First-principles data

monoclinic ZrO2 (space group P21/c), La on Zr's site next to Ti on Zr's site, charge -2, spin 1/2, about C1 symmetry, nucleus: O with 3 Zr at 2.14 to 2.25 Å and 1 Ti at 2.17 Å, 2.17 Å from the atom with the most spin / PBEsol on HSE06 geometries / isotropic ¹⁷O hyperfine coupling a: 3.02 MHz / axial ¹⁷O hyperfine coupling b (A∥ = a + 2b): -2.38 MHz / quadrupole coupling eQVzz/h of ¹⁷O: -0.49 MHz / net spin on the atom (in its Voronoi cell): 0.022 electrons
m-HfO2, Ca_Hf–C_O, charge 0, spin 1, on the O site with 3 Hf at a mean 2.08 Å, about C1 symmetry, nucleus: O with 4 Hf at 2.10 to 2.28 Å, 2.57 Å from the atom with the most spin / PBEsol on HSE06 geometries / isotropic ¹⁷O hyperfine coupling a: -12.1 MHz / axial ¹⁷O hyperfine coupling b (A∥ = a + 2b): -3.26 MHz / quadrupole coupling eQVzz/h of ¹⁷O: -1.02 MHz / net spin on the atom (in its Voronoi cell): 0.049 electrons
theta-Al2O3, V_O–Si_Al, charge 0, spin 1/2, on the Al site with 4 O at a mean 1.77 Å and the O site with 3 Al at a mean 1.79 Å, about C1 symmetry, nucleus: O with 1 Si at 1.75 Å and 3 Al at 1.94 to 2.10 Å, 4.46 Å from the atom with the most spin / r2SCAN on HSE06 geometries (remark: in a test radical the isotropic part was over 25% off the all-electron value) / isotropic ¹⁷O hyperfine coupling a: -50.7 MHz / axial ¹⁷O hyperfine coupling b (A∥ = a + 2b): -5.40 MHz